Calculated properties

* orthorhombic NiSi (Pnma), randomly placed interstitial C atoms, 3.1 per 100 lattice sites, begun on the site that a learned potential chose: r2SCAN on PBEsol geometries (remark: the interstitials may not be on their most stable site; many defects may have changed form on relaxing) change in energy per interstitial if begun instead on the site that a DFT search chose -0.12 eV